At the r2SCAN+rVV10 level, GeSSe in P-3m1 (on the lattice of HfSSe) (remark: without LO-TO splitting) shows an ω_max(Γ) of 337 cm⁻¹.
According to r2SCAN, monoclinic hafnium molybdate in C2/c, no. 15 (under biaxial strain of +1% in the (001) plane) has an atomic volume of 13.1 Å^3/atom.
At the SOGGA level, PbGe5 in P-4m2 shows a formation enthalpy of 0.15 eV atom⁻¹.
At the PET-OMat-S (machine-learned potential) level, In4N2PSb in P3m1, no. 156 shows a bulk modulus of 62 GPa.